Simulation summary

With DFT (LDA), we obtain for a neutral N vacancy (site 3 of 4) in N8 Nb5 Ta3 (#6) (supercell size: 32 atoms) an electronic DOS in a window of about ±0.4 eV centered on the Fermi energy of 0.279 states/eV per atom. Calculations on Ir1 O4 Pt1 (#164) with PBE+D3(BJ) yield an electronic DOS in a window of about ±0.4 eV centered on the Fermi energy of 0.390 states/eV per atom. With DFT-PBE, we obtain for substitutional Au on the Co site in Co4 Mo1 Ta1 (#216) (1 out of 16) an electronic DOS in a window of about ±0.4 eV centered on the Fermi energy of 1.505 states/eV per atom. With DFT-PBE, we obtain for W6Ta (P-1) an electronic DOS in a window of about ±0.4 eV centered on the Fermi energy of 0.395 states/eV per atom. Calculations on substitutional Sn on the Sc site in rocksalt scandium nitride (1 out of 16) with TPSS yield an electronic DOS in a window of about ±0.4 eV centered on the Fermi energy of 0.073 states/eV per atom. With DFT-PBEsol, we obtain for substitutional Au on the Co site (4-fold site) in Co7 Ge6 Ti4 (#229) (x_Au = 14.3%) an electronic DOS in a window of about ±0.4 eV centered on the Fermi energy of 0.786 states/eV per atom, a spin polarization near the Fermi level of 15.68 %, a net spin magnetization integrated over the cell of 1.955 μ_B and a maximum spin magnetic moment on a single atom of 0.456 μ_B. With PBE+D3, we obtain for substitutional Cd on the Mg site in AlB2-type magnesium diboride (1 out of 8) an electronic DOS in a window of about ±0.4 eV centered on the Fermi energy of 0.218 states/eV per atom. With DFT (r2SCAN), we obtain for Al substituting for Ga in A15 Nb3Ga (Pm-3n) (25% Al) an electronic DOS in a window of about ±0.4 eV centered on the Fermi energy of 1.200 states/eV per atom. Calculations on Al9 Nb2 Ta1 Ti4 (#47) with DFT-PBE yield an electronic DOS in a window of about ±0.4 eV centered on the Fermi energy of 0.609 states/eV per atom. Calculations on Al2 Mo3 Nb3 (#25) with SCAN (remark: doubtful) yield an electronic DOS in a window of about ±0.4 eV centered on the Fermi energy of 0.783 states/eV per atom. Calculations on a neutral Na vacancy (10-fold site) in Na4MnN2S (P4/mmm) (32-atom cell) with MS2 yield an electronic DOS in a window of about ±0.4 eV centered on the Fermi energy of 0.275 states/eV per atom, a spin polarization near the Fermi level of 61.64 % and a maximum spin magnetic moment on a single atom of 1.716 μ_B. With DFT-PBEsol, we obtain for Nb1 Si8 V2 W1 (#47) an electronic DOS in a window of about ±0.4 eV centered on the Fermi energy of 0.344 states/eV per atom. Calculations on a neutral Al vacancy (site 5 of 5) in Al10 Mo1 W1 (#149) (supercell size: 36 atoms) with DFT (r2SCAN) (remark: doubtful: the average over energy may be far from the value at the Fermi level itself, and can even change the other way) yield an electronic DOS in a window of about ±0.4 eV centered on the Fermi energy of 0.251 states/eV per atom. With DFT-PBEsol, we obtain for a neutral Ag antisite on the Pb site in Ag5 O6 Pb2 (#162) (supercell size: 26 atoms) an electronic DOS in a window of about ±0.4 eV centered on the Fermi energy of 0.200 states/eV per atom. With DFT (r2SCAN), we obtain for Al2 Ir1 (#123) an electronic DOS in a window of about ±0.4 eV centered on the Fermi energy of 0.271 states/eV per atom. With DFT-PBE, we obtain for a two-dimensional (2D) nanosheet of Hf1 S1 Se1 Sn2 Te4 an electronic DOS in a window of about ±0.4 eV centered on the Fermi energy of 0.306 states/eV per atom and an E_mix (reference: HfSn2S5Se and HfSn2Te5Se sheets of the same type) of 31.42 meV/atom.